First-principles data

When a Ge vacancy near the SiO2/Si0.5Ge0.5(001) interface (Si0.5Ge0.5 strained to Si) (d_int = 3.3 Å in Si0.5Ge0.5 (interface #2), 1NN shell: 2 Ge, 2 Si) is calculated with HISS (remark: one site in one model; one charge is only metastable; a nearby site is lower; a lower state of another sort isn't counted; includes a wider rearrangement of the stack; its rebonding leaves an atom further out short of a bond; not converged with the cell's size; the same calculation in HSE06 missed its lab check), the thermodynamic charge-state transition energy (-1/-2) from the valence band top of Si0.5Ge0.5 is 1.56 eV.